ordered Au₅Sb₀.₅As₀.₅ (R32) by PET-OMAD-S (machine-learned potential) (remark: doubtful: the cell and its end members may not have kept one structure) → ΔH_mix relative to Au₅Sb (R32) and Au₅As (R32) 0.912 meV per atom